Simulation summary

With r2SCAN with semicore states, we obtain for a Ga atom (bonded to 4 O at 1.84 to 1.90 Å) in amorphous InGaZnO4 (cooled at 3 K/ps) (defect-free, quenched sample 5) (remark: such values missed their lab check; a learned potential made the glass) a NQCC C_Q for Ga-71 of 19.4 MHz.